First-principles data

Compound, Space group, Theory, Remark, Result
two-layer NiTe slab, -, r²SCAN+rVV10, this method failed a lab check: work of separation, ideal work of separation 0.603 J/m^2
tetragonal AgTaF6 (110) grown on cubic Si (110), -, r²SCAN+rVV10 with HSE06 band edges, -, valence band offset ΔEv (positive if lower in Si) -2.61 eV; conduction band offset ΔEc (positive if lower in Si) 1.47 eV
InGaSb (18.75% In)/InAlSb (25% In) interface on In0.25Al0.75Sb(001), -, HSE06 + spin-orbit coupling, -, conduction band offset ΔEc (positive if lower in In0.1875Ga0.8125Sb) 0.807 eV; valence band offset ΔEv (positive if lower in In0.25Al0.75Sb) 0.379 eV; computed band gap of In0.1875Ga0.8125Sb 0.232 eV; computed band gap of In0.25Al0.75Sb 1.42 eV
"body-centered cubic Na (110)/orthorhombic TiSi (210) interface, fit 2", -, r²SCAN+rVV10, -, work of separation W_sep 1.03 J/m^2; smallest cross-interface atomic separation 2.91 angstrom; contact potential difference -1.53 eV
Cu/AlAs (110) Schottky junction, -, r²SCAN with HSE06 band edges, this method failed a lab check: a barrier's change between two contacts on one III–V crystal; this method failed a lab check: a barrier's change between two nitrides or other such compounds on Si or Ge, n-type Schottky barrier height 0.778 eV; p-type Schottky barrier height 1.21 eV
PdIn/ZnS (001) Schottky junction, -, r²SCAN, -, interfacial energy γ 0.817 J/m^2
tetragonal SrTiN2 (001) with a body-centered cubic Mo (100) overlayer, -, r²SCAN+rVV10 with HSE06 band edges, this method failed a lab check: a barrier's change between two metals on one substrate, n-type Schottky barrier height 0.0479 eV; p-type Schottky barrier height 1.87 eV
W on InGaP2(001), -, r²SCAN with HSE06 band edges, this method failed a lab check: a barrier's change between two contacts on one III–V crystal; this method failed a lab check: a barrier's change between two nitrides or other such compounds on Si or Ge, n-type Schottky barrier height 0.812 eV; p-type Schottky barrier height 0.922 eV
cubic Rb3AuO (110) grown on monoclinic Ba2TiO4 (10-1), -, r²SCAN+rVV10 with HSE06 band edges, -, valence band offset ΔEv (positive if lower in Ba2TiO4) 1.89 eV; conduction band offset ΔEc (positive if lower in Ba2TiO4) -2.90 eV
orthorhombic SrCO3 (001)/anosovite-type Ta3N5 (001) interface, -, r²SCAN+rVV10, -, work of separation W_sep 1.32 J/m^2; smallest cross-interface atomic separation 2.11 angstrom; dipole potential step across the interface -2.29 eV
"orthorhombic Sb2Se3 (101)/rhombohedral BaTiO3 (11-20) interface, fit 2", -, r²SCAN+rVV10, -, work of separation W_sep 0.498 J/m^2; smallest cross-interface atomic separation 2.14 angstrom; dipole potential step across the interface 1.11 eV
cubic La2O3 (110) grown on tetragonal AlGaAs2 (112) [zincblende (110)], -, r²SCAN+rVV10 with HSE06 band edges, -, valence band offset ΔEv (positive if lower in AlGaAs2) -2.83 eV; conduction band offset ΔEc (positive if lower in AlGaAs2) 0.329 eV
P-43m Cu3TaS4(100) on P-43m Cu3NbSe4(100), -, r²SCAN+rVV10 with HSE06 band edges, -, valence band offset ΔEv (positive if lower in Cu3NbSe4) -0.201 eV; conduction band offset ΔEc (positive if lower in Cu3NbSe4) 0.498 eV
MoSTe/WSSe vdW heterojunction, -, HSE06 with r²SCAN's spin-orbit shift, -, computed band gap of WSSe 1.90 eV; computed band gap of MoSTe 1.49 eV
P63cm GdInO3(10-10) on Fm-3m LaP(100), -, r²SCAN+rVV10, -, work of separation W_sep 2.05 J/m^2; smallest cross-interface atomic separation 2.36 angstrom; dipole potential step across the interface -0.699 eV
Co3 Fe1 Mn4(010), "Immm, No. 71", r²SCAN, -, surface energy γ 2.3 J/m^2
YOBr/CdPSe3 vdW heterojunction, -, r²SCAN+rVV10 with HSE06 band edges, this method failed a lab check: barrier for holes, valence band offset ΔEv (positive if lower in YOBr) 1.81 eV
"Fe2P-type Pd2Si (10-10)/hexagonal Ru (0001) interface, fit 2", -, r²SCAN+rVV10, -, work of separation W_sep 3.95 J/m^2; smallest cross-interface atomic separation 2.45 angstrom; contact potential difference -0.365 eV
chalcopyrite CuInTe2 (110)/trigonal Te (10-10) interface, -, r²SCAN+rVV10, -, work of separation W_sep 0.478 J/m^2; smallest cross-interface atomic separation 2.63 angstrom; dipole potential step across the interface 0.363 eV
cubic C (110)/spinel ZnRh2O4 (110) interface, -, r²SCAN+rVV10, -, smallest cross-interface atomic separation 1.37 angstrom
Fm-3m BaS(100) on I41/a CaWO4(001), -, r²SCAN+rVV10, -, work of separation W_sep 0.405 J/m^2; smallest cross-interface atomic separation 2.79 angstrom; dipole potential step across the interface -0.318 eV
tetragonal AlInAs2 (100) [zincblende (110)] grown on monoclinic HfO2 (111), -, r²SCAN+rVV10 with HSE06 band edges, -, valence band offset ΔEv (positive if lower in HfO2) 3.74 eV; conduction band offset ΔEc (positive if lower in HfO2) -0.531 eV
tetragonal V8N (100)/monoclinic As2S3 (010) interface, -, r²SCAN+rVV10, -, smallest cross-interface atomic separation 2.21 angstrom
"Pbam PbZrO3(100) on Fd-3m MgAl2O4(110), fit 2", -, r²SCAN+rVV10 with HSE06 band edges, -, valence band offset ΔEv (positive if lower in MgAl2O4) 2.25 eV; conduction band offset ΔEc (positive if lower in MgAl2O4) -1.49 eV